{"formula": "tantalum mononitride", "sg": "Fm-3m, no. 225", "case": "decohesion between adjacent (100) planes, separated between two adjacent mixed Ta–N layers, originally 2.20 Å apart", "xc": "r²SCAN", "remark": "in r2SCAN the structure is unstable, or nearly so, even before it's strained", "bonds cut per unit area of the cleavage plane [per nm²]": 20.7, "longitudinal stiffness coefficient C_nnnn along the plane normal n [GPa]": 771}